antiperovskite Sr₃SbN (space group Pm3̄m); r²SCAN+rVV10; net magnetic moment μ 0.00 μ_B/atom
Na3HfTaSi3O12 (space group Cc); HSE; net magnetic moment μ 0.00 μ_B/atom
TiNbO₄ (space group Cmmm); r²SCAN; net magnetic moment μ 0.14 μ_B/atom
Ag6Zn7 (space group I4/mmm); GGA-PBEsol; net magnetic moment μ 0.00 μ_B/atom
TiNb₄C₄ (space group I4/m); r²SCAN (remark: the magnetic order is undecided); net magnetic moment μ 0.00 μ_B/atom
K₂MoF₅ (space group C2/c); r²SCAN+U; net magnetic moment μ 0.00 μ_B/atom
Na₂MgSn₂S₆ (space group C2/m); HSE; net magnetic moment μ 0.00 μ_B/atom
Zr4GeTe3 (space group Pm-3m); r²SCAN; net magnetic moment μ 0.00 μ_B/atom
Li2SnSiS4 (space group I-42m); r²SCANh; net magnetic moment μ 0.00 μ_B/atom
Pd₇Ge (space group Fm3̄m); r²SCAN; net magnetic moment μ 0.00 μ_B/atom
HfSe (space group P6̄m2); r²SCAN; net magnetic moment μ 0.00 μ_B/atom
Sr₂Co₂Ge₂N (space group C2/m); r²SCAN; net magnetic moment μ 0.00 μ_B/atom
ordered Hf₀.₅Zr₁.₅N (space group P3̄m1); r²SCAN (remark: the magnetic order is undecided); net magnetic moment μ 0.13 μ_B/atom
HAsO₃ (space group P2₁/c); HSE; net magnetic moment μ 0.00 μ_B/atom
SrMgZnSn₂ (space group P4/nmm); r²SCAN; net magnetic moment μ 0.00 μ_B/atom
Nb4CoSi (space group I422); r²SCAN; net magnetic moment μ 0.00 μ_B/atom
SrCa4O5 (space group R-3m); HSE; net magnetic moment μ 0.00 μ_B/atom
Ta₂N (space group P3̄m1); r²SCAN; net magnetic moment μ 0.00 μ_B/atom
Ba2Co(SeO3)3 (space group P-1); r²SCAN+U; net magnetic moment μ 0.00 μ_B/atom
CaCdSi₂P₄ (space group C2); r²SCAN; net magnetic moment μ 0.00 μ_B/atom
CaPt3 (space group Pm-3m); r²SCAN; net magnetic moment μ 0.00 μ_B/atom
ZrTi₂Bi (space group P4₂/mmc); r²SCAN+rVV10; net magnetic moment μ 0.00 μ_B/atom
Hf₃MnIr₂ (space group P3̄m1); r²SCAN; net magnetic moment μ 0.00 μ_B/atom
Y₅SbTe₄ (space group I4/m); r²SCAN+rVV10; net magnetic moment μ 0.00 μ_B/atom
pyrochlore La₂Hf₂O₇ (space group Fd3̄m); r²SCAN0; net magnetic moment μ 0.00 μ_B/atom
Tl₃TaSe₄ (space group I4̄3m); r²SCAN+rVV10; net magnetic moment μ 0.00 μ_B/atom
NdAuGa₃ (space group I4mm); GGA-PBEsol (remark: 4f moments left out); net magnetic moment μ 0.00 μ_B/atom
AgGaAl₂As₂Te₂ (space group P4̄m2); HSE; net magnetic moment μ 0.00 μ_B/atom
PmAl3 (space group P63/mmc); r²SCAN (remark: 4f moments left out); net magnetic moment μ 0.00 μ_B/atom
BeFe₂O₄ (space group Pnma); r²SCAN+U; net magnetic moment μ 0.00 μ_B/atom
NaZn₂InTe₄ (space group I4̄); HSEsol; net magnetic moment μ 0.00 μ_B/atom
NiRuP6 (space group C2/m); r²SCAN+rVV10; net magnetic moment μ 0.00 μ_B/atom